DFT results

According to ωB97X-D3(BJ), gaseous Al(AsH3)⁺ (singlet, cation of: (arsine)aluminium) has a zero-point energy of 0.658 eV, a lowest harmonic wavenumber of 194 cm-1 and a highest harmonic wavenumber of 2360 cm-1.
According to ωB97X-D3(BJ), gaseous SiMe(NCO)⁺ (doublet, cation of: (isocyanato)(methyl)silicon) has a zero-point energy of 1.368 eV, a lowest harmonic wavenumber of 76 cm-1 and a highest harmonic wavenumber of 3194 cm-1.
At the ωB97X-D3(BJ) level, gaseous FeI(CO)⁻ (triplet, anion of: carbonyliodoiron) shows a zero-point energy of 0.233 eV, a lowest harmonic wavenumber of 71 cm-1 and a highest harmonic wavenumber of 1919 cm-1.
According to ωB97X-D3(BJ), gaseous SnMeCl3 (name: trichloro(methyl)tin) has a zero-point energy of 1.097 eV, a lowest harmonic wavenumber of 67 cm-1 and a highest harmonic wavenumber of 3196 cm-1.
According to ωB97X-D3(BJ), gaseous SiMe(OSiH3)⁻ (doublet, anion of: methyl(siloxo)silicon) has a zero-point energy of 1.765 eV.
At the ωB97X-D3(BJ) level, gaseous Pd(hfac)2⁻ (doublet, anion of: bis(hexafluoroacetylacetonato)palladium) shows a zero-point energy of 3.628 eV.
According to ωB97X-D3(BJ), gaseous GeH2(OH)2⁻ (doublet, anion of: dihydroxygermane) (remark: the ion is at best metastable) has a zero-point energy of 1.099 eV, a lowest harmonic wavenumber of 95 cm-1 and a highest harmonic wavenumber of 3865 cm-1.
According to ωB97X-D3(BJ), gaseous OsOF2 (name: difluorooxoosmium) has a zero-point energy of 0.193 eV.
According to ωB97X-D3(BJ), gaseous CoOBr (name: bromooxocobalt) has a zero-point energy of 0.085 eV.
According to ωB97X-D3(BJ), gaseous SnMe3(SMe)⁺ (doublet, cation of: (methanethiolato)trimethyltin) has a zero-point energy of 4.013 eV.
According to ωB97X-D3(BJ), gaseous OsS2⁻ (doublet, anion of: osmium disulfide) has a zero-point energy of 0.071 eV.
At the ωB97X-D3(BJ) level, gaseous Te(NMe2)⁻ (singlet, anion of: (dimethylamido)tellurium) shows a zero-point energy of 2.213 eV.
At the ωB97X-D3(BJ) level, gaseous CoCl2(NMe3)⁺ (quintet, in loosely held pieces, cation of: dichloro(trimethylamine)cobalt) (remark: a ground state's spin is unsure) shows a zero-point energy of 3.333 eV.
At the ωB97X-D3(BJ) level, gaseous CFClBrI⁺ (doublet, cation of: bromochlorofluoroiodomethane) shows a zero-point energy of 0.272 eV, a lowest harmonic wavenumber of 151 cm-1 and a highest harmonic wavenumber of 1206 cm-1.
At the ωB97X-D3(BJ) level, gaseous Ni(dmamp)2⁺ (doublet, cation of: bis(1-dimethylamino-2-methyl-2-propoxo)nickel) shows a zero-point energy of 11.109 eV.
According to ωB97X-D3(BJ), gaseous RuCpH⁺ (doublet, cation of: (cyclopentadienyl)hydridoruthenium) has a zero-point energy of 2.520 eV.
At the ωB97X-D3(BJ) level, gaseous SiCl2(NCMe)⁻ (doublet, in loosely held pieces, anion of: (acetonitrile)dichlorosilicon) shows a zero-point energy of 1.322 eV.
According to ωB97X-D3(BJ), gaseous Nb(NtBu)Cl⁺ (doublet, cation of: (tert-butylimido)chloroniobium) has a zero-point energy of 3.500 eV.
At the ωB97X-D3(BJ) level, gaseous W(OMe)⁻ (quintet, anion of: methoxotungsten) shows a zero-point energy of 1.090 eV, a lowest harmonic wavenumber of 30 cm-1 and a highest harmonic wavenumber of 3005 cm-1.
At the ωB97X-D3(BJ) level, gaseous ZrCp(OH)3 (name: (cyclopentadienyl)trihydroxozirconium) shows a zero-point energy of 3.319 eV.
At the ωB97X-D3(BJ) level, gaseous IrH2Cl⁻ (doublet, anion of: chlorodihydridoiridium) shows a zero-point energy of 0.389 eV.
According to ωB97X-D3(BJ), gaseous Si(SiH3)3⁻ (singlet, anion of: tris(silyl)silicon) has a zero-point energy of 2.049 eV.
At the ωB97X-D3(BJ) level, gaseous Hf(OEt)3⁻ (singlet, anion of: triethoxohafnium) shows a zero-point energy of 5.674 eV.
According to ωB97X-D3(BJ), gaseous InEt2⁻ (singlet, anion of: diethylindium) has a zero-point energy of 3.410 eV.
At the ωB97X-D3(BJ) level, gaseous Ru(acac)3⁻ (singlet, anion of: tris(acetylacetonato)ruthenium) shows a zero-point energy of 9.264 eV.
At the ωB97X-D3(BJ) level, gaseous Nb(vinyl)F4⁺ (doublet, cation of: tetrafluoro(vinyl)niobium) shows a zero-point energy of 1.331 eV.
At the ωB97X-D3(BJ) level, gaseous BH3(OMe2) (name: (dimethyl ether)trihydridoboron) shows a zero-point energy of 3.089 eV.
According to ωB97X-D3(BJ), gaseous As(NH2)2⁻ (singlet, anion of: diamidoarsenic) has a zero-point energy of 1.391 eV, a lowest harmonic wavenumber of 228 cm-1 and a highest harmonic wavenumber of 3593 cm-1.
At the ωB97X-D3(BJ) level, gaseous cyclohexanone⁺ (doublet, cation of: cyclohexanone) shows a zero-point energy of 4.078 eV.
According to ωB97X-D3(BJ), gaseous LiI (name: lithium iodide) has a zero-point energy of 0.033 eV and a harmonic wavenumber of 528 cm-1.
At the ωB97X-D3(BJ) level, gaseous Zn(MeCp)⁺ (singlet, cation of: (methylcyclopentadienyl)zinc) shows a zero-point energy of 3.054 eV.
At the ωB97X-D3(BJ) level, gaseous GaMe2(OSiMe3) (name: dimethyl(trimethylsiloxo)gallium) shows a zero-point energy of 5.114 eV.